Calculated properties

Q: What does optB88-vdW//rev-vdW-DF2 give for dissociation of adsorbed Rh(CH2CHCHCH2) into Rh* and CH2CHCHCH2* on Rh(100) (remark: this method puts whole depositions too far uphill)?
A: The reaction energy for separately adsorbed reactants and products is -0.15 eV.

Q: What does r2SCAN+rVV10//rev-vdW-DF2 give for N2H4(ads) → NH2NH(ads) + H(ads) on acetylacetonate-covered Ir(111) (1.9 ligands/nm²) (1.61 nm² cell, acac: acetylacetonate) (remark: not checked against measurements)?
A: The reaction energy for separately adsorbed reactants and products is -0.18 eV.

Q: What does RPBE//rev-vdW-DF2 give for the reaction Cu(P(CH3)3)(Cp)* → Cu(Cp)* + P(CH3)3* on Al/Cu-terminated θ-CuAl2(101) (remark: this method puts whole depositions too far uphill; a bond is so stretched that an adsorbate may be little more than its pieces)?
A: The reaction energy for separately adsorbed reactants and products is -0.57 eV.

Q: What does RPBE//r2SCAN+rVV10 give for the etch step (*Si)SiF3 + *Ge-F → *Si-*Ge + SiF4(g), where the two that stay were already bonded before the step (SiF4 leaving, with a neighbour's F; once the site has reacted with 2 F2) on Si0.5Ge0.5(100)-(2×1), with one F on each dimer atom (at the Si that starts bonded to F at 1.56, F at 1.58, F at 1.60 and Si at 2.33 Å, whose 2.33 Å bond breaks, 1.22 nm² cell) (remark: r2SCAN+rVV10 missed its lab check on desorption; may include the relief of strain in an etched pit; one random arrangement of the alloy)?
A: The ΔEr (final state: separated products) is -1.28 eV.

Q: What does r2SCAN+rVV10//rev-vdW-DF2 give for the reaction Ru(acac)2(CO)2* → Ru(acac)(CO)2* + acac* on Al/Ru-terminated RuAl(110) (acac: acetylacetonate) (remark: this method puts whole depositions too far uphill; the slab's lower magnetic state isn't used)?
A: The reaction energy for separately adsorbed reactants and products is -1.44 eV.

Task: estimate the RPBE//rev-vdW-DF2 result for Hf(NH)Cl4* → Hf(HCl)NCl3* on Hf/N-terminated HfN(100) (remark: this method puts whole depositions too far uphill).
Answer: reaction energy for separately adsorbed reactants and products 2.30 eV

Q: What does RPBE//rev-vdW-DF2 give for the reaction Al(CH3CH(CH2)CH3)3* + Ni(tmeda)Cl2* → Al(CH3CH(CH2)CH3)3Cl* + Ni(tmeda)Cl* on Al-terminated NiAl(100) (tmeda: tetramethylethylenediamine) (remark: this method puts whole depositions too far uphill)?
A: The reaction energy for separately adsorbed reactants and products is -0.34 eV.

Task: estimate the RPBE//rev-vdW-DF2 result for the elementary step Si3H8* → SiH3SiH2SiH2* + H* on tetragonal MoSi2(112) (Si termination) with (CH3)3CN pre-adsorbed at 2.4 per nm² (A = 1.65 nm²) (remark: not checked against measurements).
Answer: reaction energy for separately adsorbed reactants and products -0.26 eV